{"compound": "HZO (HfZrO4)", "space_group": "Pc, monoclinic", "system": "substitutional C impurity at the O site neighboring a substitutional La impurity at the Hf site, polar orthorhombic phase, Hf and Zr in alternate (001) planes, charge 0, spin 1/2, on the O site with 2 Hf and 2 Zr at a mean 2.19 Å, about C1 symmetry, nucleus: O with 1 C at 1.40 Å, 1 Hf at 2.30 Å and 2 Zr at 2.30 Å, 1.4 Å from the atom with the most spin", "method": "HSE", "remark": "this charge is never the stable one", "¹⁷O hyperfine coupling (Axx + Ayy + Azz)/3 [MHz]": -15.0, "anisotropic part b of the ¹⁷O hyperfine interaction (A∥ = a_iso + 2b) [MHz]": -22.7, "e²qQ/h for ¹⁷O [MHz]": -7.03, "η_EFG": 0.39, "net unpaired spin inside the atomic Voronoi polyhedron [electrons]": 0.133, "l = 0 projected spin population in the atom's PAW sphere [electrons]": 0.002}